Calculated properties

A neutral vacancy on the Ga sublattice (V_Ga) (site 3 of 5) in tetragonal Y3TiGa12 (P4/mmm, no. 123) (32-atom cell) was studied in HSE06 hybrid DFT, where its electronic density of states near the Fermi level (within about 0.4 eV) equals 0.342 states/eV per atom.

Within r²SCAN+SOC, neutral Mo on the Ta site (Mo_Ta) in tetragonal TaW5Mo2 (I4/mmm, no. 139) (32-atom cell) is found to have an electronic density of states near the Fermi level (within about 0.4 eV) of 0.408 states/eV per atom.

tetragonal Ca6YSe8 (I4/mmm, no. 139) was studied in mBEEF, where its electronic density of states near the Fermi level (within about 0.4 eV) equals 0.422 states/eV per atom.

A S-for-B substitution (S_B) in hexagonal niobium diboride (1 in 16) was studied in r²SCAN+D3(BJ), where its electronic density of states near the Fermi level (within about 0.4 eV) equals 0.390 states/eV per atom.

Cd substituting for Zn in SrPtZn (Pnma) (25% Cd) was studied in GGA-PBEsol, where its electronic density of states near the Fermi level (within about 0.4 eV) equals 0.349 states/eV per atom.

Within r²SCAN+D3(BJ), an In-for-Al substitution (In_Al) in hexagonal LaAg3Al2 (P6/mmm, no. 191) (1 in 12) is found to have an electronic density of states near the Fermi level (within about 0.4 eV) of 0.528 states/eV per atom.

Zr substituting for Ti in TiRh3 (Pm-3m) (12.5% Zr) was studied in r²SCAN+SOC, where its electronic density of states near the Fermi level (within about 0.4 eV) equals 0.837 states/eV per atom.

orthorhombic TiNbW4N6 (Pmm2, no. 25) was studied in HSEsol, where its electronic density of states near the Fermi level (within about 0.4 eV) equals 0.347 states/eV per atom.